First-principles data

Q: What does r2SCAN give for Ca₂Ag₃Zn₂ [C2/m]?
A: The resistivity–mean free path product along the worst axis is 21.4 ×10⁻¹⁶ Ω m².

Q: What does r2SCAN+rVV10 give for Hg₂GeSe [Pmn2₁]?
A: The resistivity–mean free path product along the worst axis is 47.0 ×10⁻¹⁶ Ω m².

Q: What does r2SCAN give for Hf₂GaBi₃ [P4̄m2]?
A: The resistivity–mean free path product along the worst axis is 44.6 ×10⁻¹⁶ Ω m².

Task: estimate the r2SCAN result for Ti2Mo4Al3C3 [C2/c].
Answer: resistivity–mean free path product along the worst axis 35.8 ×10⁻¹⁶ Ω m²

Q: What does r2SCAN give for CaLa₂Ag₉ [R3̄m]?
A: The resistivity–mean free path product along the worst axis is 30.0 ×10⁻¹⁶ Ω m².

Task: estimate the r2SCAN result for La₂Mg₄IrAg [Amm2].
Answer: resistivity–mean free path product along the worst axis 56.9 ×10⁻¹⁶ Ω m²

Q: What does r2SCAN+rVV10 give for Tl4N2Br5 [C2/m]?
A: The resistivity–mean free path product along the worst axis is 471 ×10⁻¹⁶ Ω m².

Q: What does r2SCAN give for Rh2NbIn [P4/mmm]?
A: The resistivity–mean free path product along the worst axis is 9.73 ×10⁻¹⁶ Ω m².